Formula, Symmetry, System, Method, Remark, Top optical phonon [cm-1]
Rb3CuI2, Immm, +1.5% biaxial strain in the (001) plane, HSE06, without LO-TO splitting, 70